Calculated properties

| crystal | method | remark | result |
|---|---|---|---|
| isolated Cu adatom on 2 ML of pseudomorphic Pt on Ru(0001) | r2SCAN+rVV10 | not checked against measurements; the added element's arrangement is assumed | activation energy for adatom hopping along the easiest direction 0.164 eV |
| a single Mo adatom on Cu(100) with Pb in a quarter of its top layer | r2SCAN+rVV10 | not checked against measurements; a lower route may have been missed; the adatom is metastable, as it's lower once it enters or rearranges the surface; it may sink or react before it hops; functionals disagree on its spin; the added element's arrangement is assumed | activation energy for adatom hopping along the easiest direction 0.374 eV; exchange diffusion barrier with a surface atom 0.435 eV |